| Formula | Symmetry | Case | measured | Theory | Result |
|---|---|---|---|---|---|
| orthorhombic BaMg2O3 | Immm, no. 71 | under 8 GPa pressure | - | WC | volume 12.5 Å^3/atom |
| TaB2 | Pmmn | on the lattice of WB2 | unstrained TaB2 (phase not stated): band gap 0 eV (metallic, no gap) | WC | calculated band gap Eg 0.00 eV |